compound & space group & functional & mean Fermi velocity [10⁵ m/s] \\
\hline
NbTaP2 & No. 156 & LDA (VWN) & 2.233 \\